Calculated properties

Task: estimate the r2SCAN+rVV10 result for initially bare Ir(111), after adsorbing 11.8 O per nm² (0.76 nm² cell) (remark: a rebuilt layer, which a real surface needn't reach; from a provisional projection).
Answer: pre-modification mean ICOHP of intact back bonds to Ir for lifted surface Ir coordinated by 4 added O -1.57 eV and mean ICOHP of the surviving back bonds to iridium after modification, for a lifted surface iridium atom bonded to 4 of the added oxygen atoms -0.71 eV